Within RPBE on rescaled r2SCAN geometries, copper (Cu) [Fm3̄m, cubic] (remark: not checked against measurements) is found to have a bulk ballistic conductance per area at 300 K (along [1-10]) of 1.12 ×10¹⁵ S/m².
Within RPBE on rescaled r2SCAN geometries, tantalum arsenide (TaAs) [I4₁md, tetragonal] (remark: not checked against measurements) is found to have a bulk ballistic conductance per area at 300 K (along [110]) of 0.0436 ×10¹⁵ S/m².
Within r²SCAN, RuAl [Pm-3m] (remark: not checked against measurements) is found to have a bulk ballistic conductance per area at 300 K (along [10-1]) of 1.36 ×10¹⁵ S/m².
Within PBEsol, platinum (Pt) [Fm3̄m, cubic] (remark: not checked against measurements) is found to have a bulk ballistic conductance per area at 300 K (along [1-10]) of 2.14 ×10¹⁵ S/m².
Within r²SCAN, CoSi [P213] (remark: not checked against measurements) is found to have a bulk ballistic conductance per area at 300 K (along [111]) of 0.0674 ×10¹⁵ S/m².
Within PBEsol on rescaled r2SCAN geometries, molybdenum phosphide (MoP) [P6̄m2, hexagonal] (remark: not checked against measurements) is found to have a bulk ballistic conductance per area at 300 K (along [10-10]) of 0.620 ×10¹⁵ S/m².
Within r²SCAN, tantalum disilicide (TaSi₂) [P6₂22, hexagonal] (remark: not checked against measurements) is found to have a bulk ballistic conductance per area at 300 K (along [11-20]) of 0.373 ×10¹⁵ S/m².
Within PBEsol on rescaled r2SCAN geometries, titanium disilicide (TiSi₂) [Cmcm, orthorhombic] (remark: not checked against measurements) is found to have a bulk ballistic conductance per area at 300 K (along [1-10]) of 0.252 ×10¹⁵ S/m².
Within PBEsol on rescaled r2SCAN geometries, tantalum (Ta) [Im3̄m, cubic] (remark: not checked against measurements) is found to have a bulk ballistic conductance per area at 300 K (along [1-21]) of 1.81 ×10¹⁵ S/m².
tungsten (W) [Im3̄m, cubic] was studied in RPBE on rescaled r2SCAN geometries (remark: not checked against measurements), where its bulk ballistic conductance per area at 300 K (along [10-1]) equals 0.819 ×10¹⁵ S/m².
niobium disilicide (NbSi₂) [P6₂22, hexagonal] was studied in r²SCAN (remark: not checked against measurements), where its bulk ballistic conductance per area at 300 K (along [11-20]) equals 0.358 ×10¹⁵ S/m².
CoAl [Pm-3m] was studied in PBEsol (remark: not checked against measurements), where its bulk ballistic conductance per area at 300 K (along [001]) equals 0.486 ×10¹⁵ S/m².
Within PBEsol + non-self-consistent spin-orbit coupling on rescaled r2SCAN geometries, niobium phosphide (NbP) [I4₁md, tetragonal] (remark: not checked against measurements) is found to have a bulk ballistic conductance per area at 300 K (along [110]) of 0.0645 ×10¹⁵ S/m².
tantalum nitride (TaN) [P6̄m2, hexagonal] was studied in PBEsol + non-self-consistent spin-orbit coupling on rescaled r2SCAN geometries (remark: not checked against measurements), where its bulk ballistic conductance per area at 300 K (along [11-20]) equals 0.0190 ×10¹⁵ S/m².
tungsten carbide (WC) [P6̄m2, hexagonal] was studied in r²SCAN (remark: not checked against measurements), where its bulk ballistic conductance per area at 300 K (along [1-210]) equals 0.264 ×10¹⁵ S/m².
ruthenium monosilicide (RuSi) [Pm3̄m, cubic] was studied in r²SCAN (remark: not checked against measurements), where its bulk ballistic conductance per area at 300 K (along [1-21]) equals 0.434 ×10¹⁵ S/m².